Cu3YAl2O6 [C2/m]
functional: PBEsol
bulk modulus: 156 GPa

Ba2 Ca7 Cd2 Sr1 [I4mm, No. 107]
functional: r2SCAN
density: 2.844 g/cm³
mean distance to the nearest neighbour: 3.675 Å
lattice constant a: 5.715 Å
lattice constant c: 31.02 Å
mean distance from the Cd site to its 8 nearest neighbours: 3.382 Å

Ga3AlAsP3 [Pm]
functional: r2SCAN
formation energy: -0.55 eV/atom

Sc2GaN3 [P-3m1], +1% biaxial strain in the (0001) plane, other dimensions held
functional: HSE06
computed band gap: 1.86 eV